When FeAmI6 (C2/m) is calculated with HSE, the computed band gap is 0.92 eV. We ran HSE on LaNiSb (I41md) and found that its computed band gap is 0.00 eV. We ran HSE on CsBr2Cl4 (I-42d) and found that its computed band gap is 0.00 eV. We ran HSE on CaBiFe2O6 (I4mm) and found that its computed band gap is 0.00 eV. In experiments on CdSiAs2 (chalcopyrite, I-42d), the band gap is 1.55 eV (at Γ). When CdSiAs2 (P-4m2) is calculated with r²SCAN, the computed band gap is 0.00 eV. When K4MnMo4O15 (P-3) is calculated with HSE, the computed band gap is 4.04 eV. We ran HSE on FrCuGaF6 (Imma) and found that its computed band gap is 4.53 eV. When YBe2B4O8(BO3) (Pna21) is calculated with HSE, the computed band gap is 7.25 eV. When Rb2Y2Se3S (P3m1) is calculated with HSE, the computed band gap is 2.77 eV. When KCeVCl6 (P-31c) is calculated with HSE, the computed band gap is 3.83 eV. We ran r²SCAN on TiV2Sn (Ama2) and found that its computed band gap is 0.00 eV. When CaAl2SiO4(OH)4 (I41/a) is calculated with r²SCAN, the computed band gap is 5.56 eV. When Ca2YMg2 (Cmmm) is calculated with r²SCAN, the computed band gap is 0.00 eV. When In3SnO6 (R-3) is calculated with HSE, the computed band gap is 0.00 eV. When HfMo2Mn9 (Cm) is calculated with r²SCAN, the computed band gap is 0.00 eV. When Rb2NbCl4F2 (C2/m) is calculated with HSE, the computed band gap is 2.57 eV. We ran HSE on CH5MnO4P (Pnma) and found that its computed band gap is 5.14 eV. We ran HSE on YOBr (R-3m) and found that its computed band gap is 4.91 eV. We ran HSE on RaTc2P2 (I4/mmm) and found that its computed band gap is 0.00 eV. We ran r2SCAN+rVV10 on C9H11NO3S (P21/m) and found that its computed band gap is 2.91 eV. We ran HSE on PbCe2Br8 (C2/m) and found that its computed band gap is 3.63 eV. When Ag2Cr3TaS8 (R-3m) is calculated with HSE, the computed band gap is 0.67 eV. We ran HSE on KSrOsO4 (I4mm) and found that its computed band gap is 2.11 eV. We ran HSE on BaPd3S4 (Pm-3n) and found that its computed band gap is 0.00 eV. When ZrTiAs2Te2 (Imm2) is calculated with HSE, the computed band gap is 0.00 eV. We ran r²SCAN on Li4HfTiO6 (C2) and found that its computed band gap is 3.85 eV. When Sr3Fe2TeO9 (P-3m1) is calculated with r2SCAN+U, the computed band gap is 3.04 eV. When NaMnVO4 (Pnma) is calculated with HSE, the computed band gap is 3.57 eV. When CrMn3As4 (P2/m) is calculated with HSE, the computed band gap is 0.00 eV. When LaY3Te6 (P21/m) is calculated with HSE, the computed band gap is 0.82 eV. When TbBi (Fm-3m) is calculated with HSE (remark: 4f levels left out), the computed band gap is 0.00 eV. We ran r2SCAN+rVV10 on C26H14F4I2N6 (P-1) and found that its computed band gap is 3.01 eV.